bixbyite In2O3 [Ia-3], N on O's site next to Si on In's site, charge +1, spin 1/2, on the In site with 6 O at a mean 2.19 Å, about C1 symmetry, nucleus: Si with 4 O at 1.68 to 1.69 Å, part of the defect, 2.82 Å from the atom with the most spin
functional: HSE06 hybrid DFT
remark: this charge is never the stable one
net spin within the atom's Voronoi cell: -0.001 electrons
s contribution to the site's PAW-sphere spin magnetisation: -0.001 electrons
PAW-sphere p spin population of the atom: -0.002 electrons
d-projected spin magnetization within the atom's PAW sphere: -0.001 electrons

isolated neutral Mg–Ru diatomic system, lowest electronic state found, spin-unrestricted
functional: scalar-relativistic r²SCAN
net number of unpaired electrons at 0.2 Å: 2
net number of unpaired electrons at 0.25 Å: 2
net number of unpaired electrons at 0.3 Å: 2
net number of unpaired electrons at 0.35 Å: 0.00
net number of unpaired electrons at 0.4 Å: 0.00
net number of unpaired electrons at 0.45 Å: 0.00

D024 Pd₃Hf [P6₃/mmc], r2SCAN structure
functional: PBEsol + Boltzmann transport with a constant mean free path
remark: not checked against measurements
orbital MR (B ⊥ I, Bλ = 100 T nm, three-axis average): 0.82 %
orbital MR (B ⊥ I, Bλ = 1000 T nm, three-axis average): 39 %
orbital LMR at B × MFP = 100 T nm (mean of three axes): 0.13 %
orbital LMR at B × MFP = 1000 T nm (mean of three axes): 3.2 %

α-cristobalite SiO2(101) with 4.9 single silanols per nm², Hf atom (in C6H17HfN2Se; bonded to 2 N and Se, and to 2 O of the surface) of the adsorbed product of the step O-Hf(NEtMe)3* + H2Se → O-Hf(NEtMe)2(SeH)* + HNEtMe (earlier: Hf(NEtMe)4 binds at O-H and loses NEtMe as HNEtMe), coverage 0.61 per nm²
functional: HSE06 ΔSCF on r²SCAN+rVV10 geometries
remark: its lab check passed, but had no case like this; its calibration, in a metal, may not carry over; the product may have lower forms; less sure for a transition metal in a compound
Hf 4f7/2 core-electron binding energy (CEBE) from the adsorbate-free substrate's vacuum level on a scale anchored to one measured line: 21.02 eV